| compound | space group | system | method | result | experimental value |
|---|---|---|---|---|---|
| Co1 Cu2 I4 | Fmm2 | - | r²SCAN | magnetic moment 0.0 μB/atom | - |
| alpha-Ti | P63/mmc | +1% biaxial strain in the (11-20) plane, other dimensions held | LAK | density of states within about 0.2 eV of the Fermi level 0.840 states/eV per atom; mean Fermi velocity 3.191 10⁵ m/s | - |
| Co2Ir3Al4 | Pmmm | - | GGA-PBEsol | density of states within about 0.2 eV of the Fermi level 0.666 states/eV per atom; spin polarisation near the Fermi level -57.41 %; largest spin moment on one atom 1.659 μB | - |
| Ag1 Pd2 Sr2 | C2/c | - | GGA-PBEsol | bulk modulus 58 GPa | - |
| Ba3 C3 N3 Rh1 | P63/m | pressurized to 2 GPa | GGA-PBEsol | volume 20 Å³/atom | - |
| Ge1 Pt2 Si1 | P4/nmm | - | GGA-PBEsol | formation energy -0.6 eV/atom | - |
| P3 S1 Sc4 | Cmmm | - | r²SCAN | formation energy -1.9 eV/atom | - |
| Mg3 Pt12 W1 | P4/mmm | - | GGA-PBEsol | density of states within about 0.4 eV of the Fermi level 0.661 states/eV per atom | - |
| Ca2Ga2O5 | Ima2 | -2.4% uniaxial strain along [010] | HSE | onset of strong absorption (10 per μm) 5.606 eV; reflectance at 589 nm 8.828 %; refractive index at 589 nm 1.845; extinction coefficient at 589 nm 0.000; refractive index at 193 nm 2.141; extinction coefficient at 193 nm 0.254 | - |
| alpha-As2Te3 | - | (100)-plane biaxial strain: -2.4%, cell clamped out of plane | r2SCAN-L | theoretical smallest direct gap 0.536 eV | unstrained As2Te3 (C2/m): band gap = 1.0 eV (298 K) |
| As2 Fe1 Zr2 | P63/mmc | - | optB88-vdW+SOC | density of states within about 0.2 eV of the Fermi level 0.564 states/eV per atom | - |
| Bi1 Br6 Ca1 Cs1 | P-31m | - | HSE | energy relative to the P312 order 70.56 meV/atom | - |
| Cu2 Ru1 | Cmcm | - | GGA-PBEsol | formation energy 0.3 eV/atom | - |
| Al1 In5 P4 Sb2 | Pm | - | BEEF-vdW | formation energy -0.2 eV/atom | - |
| La2 Lu1 O6 Y1 | P-3m1 | - | GGA-PBEsol | electron effective mass 0.48 m_e | - |
| Fe2Rh3Ge | P-3m1 | - | SevenNet-l3i5 (machine-learned potential) | volume 14 Å³/atom | - |